scandium(III) chloride (ScCl$_3$), two-dimensional crystal; DFT (LDA); electron affinity 4.46 eV
PtAgCu$_2$ in C2/m; SevenNet-0 (machine-learned potential); bulk modulus 137 GPa
ordered Ge$_{2.5}$Si$_{0.5}$N$_4$ in F$\bar{4}$3m; DFT-PBE; theoretical smallest direct gap 1.912 eV
BaMg$_2$P$_2$ in P$\bar{3}$m1; DFT-PBEsol; theoretical band gap 1.09 eV
Pb$_2$SnTiO$_6$ in Pmm2; DFT-r2SCAN; hole mass (harmonic mean over directions) 0.605 m_e
Ag$_4$Bi in Ccce; TPSS (remark: doubtful: it includes the strain energy of another functional's geometry); energy of formation 0.15 eV/atom
BaAl$_2$SnO$_6$ in P4/mmm, at 4 GPa; DFT-PBEsol; volume 10.4 Å³/atom
HfO2 in P42/nmc; HSE06@PBE; theoretical band gap 6.45 eV; vs experiment: HfO2 (phase not stated): band gap 5.8 eV (approximate value)
Rb$_2$AgTaS$_4$ in Fddd; DFT-PBEsol (remark: doubtful: it includes the strain energy of another functional's geometry); energy of formation -1.04 eV/atom
SnMoS$_4$, two-dimensional crystal; DFT-PBEsol; work function 5.95 eV
MgLa4P4O in P-43m; MACE-MPA-0 (machine-learned potential); volume 24.8 Å³/atom
SrFe2Si2O8 in P-3; PBE+U; largest spin moment on one atom 4.270 μB